Calculated properties

Al3O2SY9 (P-3m1, No. 164), +0.75% [0001] uniaxial strain
functional: r²SCAN
strain averaged over the two transverse directions: -0.209 %

α-Bi, -1.5% [11-20] uniaxial strain
functional: r²SCAN
strain averaged over the two transverse directions: 0.628 %

Zr2TiS3Se3 (R3), +0.5% uniaxial strain along [11-20]
functional: HSE06+D3
strain averaged over the two transverse directions: -0.095 %

PtRhW6 (P4/mmm, No. 123), +1% [001] uniaxial strain
functional: r²SCAN
strain averaged over the two transverse directions: -0.405 %

AuIr2Zr (P4/mmm, No. 123), -1% [001] uniaxial strain
functional: r²SCAN
strain averaged over the two transverse directions: 0.351 %

MnCoFe2 (P4/mmm), +0.75% uniaxial strain along [001]
functional: PBEsol
strain averaged over the two transverse directions: -0.318 %

Ga4PbSr2Zn3 (P-4m2, No. 115), +0.8% [110] uniaxial strain
functional: r²SCAN
strain averaged over the two transverse directions: -0.175 %

CuAu-ordered CuInS2 (P-4m2), +1% uniaxial strain along [110]
functional: HSE06
strain averaged over the two transverse directions: -0.443 %

Ge2N4Si (I-42d, No. 122), -2% [001] uniaxial strain
functional: HSE06
strain averaged over the two transverse directions: 0.698 %

Cd3Dy (I4/mmm, No. 139), -1.2% [110] uniaxial strain
functional: PBEsol
strain averaged over the two transverse directions: 0.612 %

ILiO3 (P63, No. 173), +1% [0001] uniaxial strain
functional: PBEsol
strain averaged over the two transverse directions: -0.095 %

GeSi5 (P-3m1, No. 164), -2% [0001] uniaxial strain
functional: r²SCAN
strain averaged over the two transverse directions: 0.339 %

SiTa2 (I4/mcm, No. 140), +2.4% [110] uniaxial strain
functional: r²SCAN
strain averaged over the two transverse directions: -0.600 %

MnCo3Ga2 (P-3m1), +2.4% uniaxial strain along [1-100]
functional: r²SCAN
strain averaged over the two transverse directions: -0.676 %

Mg4SnSiO8 (P3m1), -2% uniaxial strain along [1-100]
functional: r²SCAN
strain averaged over the two transverse directions: 0.678 %

AgF4Li3Sr4Te4 (I-42m, No. 121), -3% [110] uniaxial strain
functional: r²SCAN
strain averaged over the two transverse directions: 0.865 %

Ta3WTi2C6 (P-3m1), -1% uniaxial strain along [11-20]
functional: r²SCAN
strain averaged over the two transverse directions: 0.233 %

CuLaO3 (R-3c, No. 167), -3% [0001] uniaxial strain
functional: r²SCAN
strain averaged over the two transverse directions: 1.016 %

Ag3Co6Ru (P3m1, No. 156), +3.6% [1-100] uniaxial strain
functional: PBEsol
strain averaged over the two transverse directions: -1.035 %

ordered Zn0.5Cd0.5Te (P-4m2, No. 115), -1.5% [110] uniaxial strain
functional: r²SCAN
strain averaged over the two transverse directions: 0.571 %

β-O3Te, -2.4% [0001] uniaxial strain
functional: HSE06
strain averaged over the two transverse directions: 1.086 %

SnSi5C6 (R3), -1% uniaxial strain along [0001]
functional: r²SCAN
strain averaged over the two transverse directions: 0.099 %

ZrNbGa (I4/mmm), +2% uniaxial strain along [110]
functional: r²SCAN
strain averaged over the two transverse directions: -0.347 %

Mn4Si7 (P-4c2), +0.8% uniaxial strain along [001]
functional: r²SCAN
strain averaged over the two transverse directions: -0.152 %

Ag2BaCuIn (I4mm, No. 107), +3% [001] uniaxial strain
functional: r²SCAN
strain averaged over the two transverse directions: -1.166 %

CaI6KNaSr (R3, No. 146), +1% [11-20] uniaxial strain
functional: PBEsol
strain averaged over the two transverse directions: -0.386 %

Co6RhRu3 (P3m1, No. 156), +1.5% [1-100] uniaxial strain
functional: PBEsol
strain averaged over the two transverse directions: -0.499 %

Pt3S2Se2Te2 (P3m1, No. 156), +1.5% [11-20] uniaxial strain
functional: r²SCAN+rVV10
strain averaged over the two transverse directions: -0.975 %

Cu5SiSn (P4/mmm, No. 123), -3% [110] uniaxial strain
functional: r²SCAN
strain averaged over the two transverse directions: 1.199 %

ordered Cu4Sn0.5Ge0.5 (P422, No. 89), +1% [110] uniaxial strain
functional: r²SCAN
strain averaged over the two transverse directions: -0.325 %

Br2K4O (I4/mmm, No. 139), +3% [110] uniaxial strain
functional: r²SCAN
strain averaged over the two transverse directions: -0.814 %

hexagonal La2O2S (P-3m1), -1% uniaxial strain along [1-100]
functional: r²SCAN
strain averaged over the two transverse directions: 0.315 %